First-principles data

| Formula | Space group | Theory | ΔH_f [eV atom⁻¹] |
|---|---|---|---|
| YIO4 | Pc | DFT-HSE06 | -1.7 |
| orthorhombic Cu1 Si4 Zr2 | Cmcm | DFT-r2SCAN | -0.6 |
| monoclinic C1 Cu1 Na1 O3 | P2_1/m | r2SCAN+rVV10 | -1.5 |
| orthorhombic N1 Sn1 Sr2 | Cmcm | rev-vdW-DF2 | -0.7 |
| trigonal I1 Po1 Sb1 | P3m1 | HSE06+D3 | -0.2 |
| Zr6RuAs2 | P-62m | DFT-r2SCAN | -0.8 |
| orthorhombic Cs2 P2 Si1 | Ibam | r2SCAN+rVV10 | -0.6 |
| tetragonal F8 La1 Ta1 | P-42m | DFT-r2SCAN | -3.9 |
| orthorhombic Al1 Ca1 Si1 | Cmcm | DFT-r2SCAN | -0.4 |
| orthorhombic Cl1 Ga1 S1 | Pnnm | r2SCAN+D4 | -1.1 |
| monoclinic Ge3 K2 O7 | C2/c | r2SCAN+rVV10 | -1.9 |
| tetragonal Cu2 Se4 Ti1 Tl2 | P4_2/mcm | DFT-r2SCAN | -0.7 |
| tetragonal Cd1 Mg1 P4 Sn2 | I-4 | DFT-HSE06 | -0.3 |
| Sr2BiTaO6 | P21/c | DFT-r2SCAN | -2.8 |
| FeRh3 | P63/mmc | DFT-r2SCAN | -0.1 |
| BaGa2H2 | P-3m1 | r2SCAN+D3 | -0.6 |